Simulation summary

Sn3 Ti5 (P63/mcm, no. 193), Pb_Sn, 1 in 12 / r²SCAN / length of lattice vector a 8.049 Å / unit-cell edge length c 5.433 Å / mean distance between the dopant and its 11 nearest neighbours 2.954 Å / change in average atomic volume 0.409 %
In3Ga3Al2As8 (Cm), Be substituting for Al (site 1 of 2), 1 in 6 / HSE06 / calculated maximum bandgap in the neighbourhood of the Fermi energy 0.831 eV / calculated energy gap between occupied and unoccupied states 0.000 eV